Simulation summary

| crystal | system | theory | remark | result |
|---|---|---|---|---|
| initially bare Ge(100), with buckled dimers (p(2×2)), after adsorbing 4.7 F per nm² | removal of one surface atom as GeF2(g), 1.28 nm² cell | RPBE//r²SCAN+rVV10 | not checked against measurements; an upper bound | ΔE<sub>rem</sub> (minimum over sites found, any ligands supplied by the surface) 1.57 eV |
| Si<sub>0.5</sub>Ge<sub>0.5</sub>(100)-2×1 surface with one hydrogen atom bonded to each end of every dimer | reaction Ge-H* + PH3 → Ge-PH2* + H2, A = 1.22 nm², P = 10 Pa | transition-state theory on optB88-vdW//r²SCAN+rVV10 | r2SCAN+rVV10 missed its lab check on sticking probabilities; one random arrangement of the alloy; with estimated vibrations | common logarithm of the forward reaction rate coefficient (per second, from the adsorbed state) at 250 °C -6.9 |